Computed values

At the HSE06 defect energies with PBEsol corrections level, Cu2O containing 10^18 Na atoms/cm³, grown at 880 °C and anion richness 0.5 (0 = anion-poor, 1 = anion-rich) shows an acceptor energy level of 0.145 eV and a log₁₀ of the charge carried by compensating defects in e per cm³ of 13.92.